Simulation summary

Calculations on a (100) slab of Rb2NiSb2 (space group #63) (11.0 Å thick film) with r2SCAN+rVV10 yield a γ_surf of 0.38 J/m².

With PBEsol, we obtain for a neutral Mo-site vacancy (VMo) (next to 6 Se) in ordered W0.25Mo0.75Se1.75Te0.25 (space group #6) (24 atoms per supercell, pure elements as reference) (remark: doubtful: it includes the strain energy of another functional's geometry) an energy of formation of 4.90 eV.

With r²SCAN, we obtain for a (100) slab of BaAgSF (space group #129) (12.6 Å thick film) a γ_surf of 0.68 J/m².

With LDA, we obtain for neutral S on the Se site (SSe) (site 3 of 4) in ordered GeS0.375Se0.625 (space group #1) (32 atoms per supercell, pure elements as reference) an energy of formation of -0.34 eV.

With r2SCAN+rVV10, we obtain for a (010) slab of LaScNiS3 (space group #11) (7.5 Å thick film) an IP of 4.01 eV.

With LDA, we obtain for K2Na2Ag2SbBi (space group #6) an average electron effective mass of 0.31 mₑ.

With SevenNet-0 (machine-learned potential), we obtain for neutral Mg on the Si site (MgSi) in cubic magnesium silicide (Si-rich environment, 48 atoms per supercell) an energy of formation of 1.75 eV.

Calculations on a (110) slab of Pt3Zn2 (space group #123) (4.0 Å thick film) with BEEF-vdW yield a DOS within ~0.2 eV of E_F of 0.580 states/eV per atom.

Calculations on a neutral Sn-site vacancy (VSn) in HfSn2SiO8 (space group #71) (24 atoms per supercell, pure elements as reference) with LDA (remark: doubtful: it includes the strain energy of another functional's geometry) yield an energy of formation of 11.72 eV.

Calculations on a (010) slab of GaAlSSe2 (space group #9) (5.7 Å thick film) with HSE12s+SOC yield a calculated smallest valence-to-conduction band gap at the same k-point of 2.641 eV.

Calculations on Hg substituting for Cd in Cd2Zn3O5 (space group R-3m) (1 in 8) with r²SCAN yield an a-axis length of 3.130 Å, a lattice parameter c of 39.03 Å, an average distance from the dopant site to its 6 nearest neighbors of 2.387 Å and a relative change in mean atomic volume of 0.546 %.

With vdW-DF-cx, we obtain for IrCo2Ni (space group P4/mmm) (remark: doubtful: it includes the strain energy of another functional's geometry) an E_f of 0.05 eV per atom.

Calculations on a neutral Mg-site vacancy (VMg) in ordered MgIn0.5Al1.5O4 (space group #12) (28-site supercell) with r²SCAN yield a cell spin magnetic moment of 2 μB and a largest on-site spin moment of 0.449 μB.

Calculations on a (110) slab of Heusler ScPd2In (space group #225) (4.6 Å thick film) with HSE06 yield a work function φ of 3.79 eV.

With r²SCAN, we obtain for a neutral Rh-site vacancy (VRh) (site 1 of 2) in SrRh2P2 (space group #154) (30 atoms per supercell, pure elements as reference) an energy of formation of 2.87 eV.

With MS-PBEl, we obtain for Ga substituting for Si (12-fold site) in C49 TiSi2 (space group Cmcm) (1 in 36) a DOS within ~0.4 eV of E_F of 0.263 states/eV per atom.